{"formula": "monoclinic ZrO2", "sg": "P21/c", "case": "C on O's site next to N on O's site, charge 0, spin 1/2, on the O site with 4 Zr at a mean 2.21 Å and the O site with 3 Zr at a mean 2.09 Å, about C1 symmetry, nucleus: Zr with 6 O at 2.08 to 2.21 Å and 1 C at 2.46 Å, 3.04 Å from the atom with the most spin", "xc": "DFT-HSE06", "remark": "this charge is never the stable one; the isotropic part is numerically unsure by about 3 MHz; the isotropic part lacks core polarization", "isotropic ⁹¹Zr hyperfine coupling a [MHz]": -62.5}
{"formula": "HfZrO4", "sg": "Pc", "case": "Y on Zr's site, polar orthorhombic phase, Hf and Zr in alternate (001) planes, charge 0, spin 1/2, about C1 symmetry, nucleus: Zr with 7 O at 1.98 to 2.27 Å, 3.12 Å from the atom with the most spin", "xc": "r²SCAN on HSE06 geometries", "remark": "a lower, rearranged state exists; the isotropic part is numerically unsure by about 3 MHz; the isotropic part lacks core polarization; in a test radical the isotropic part was over 25% off the all-electron value", "isotropic ⁹¹Zr hyperfine coupling a [MHz]": 2.43}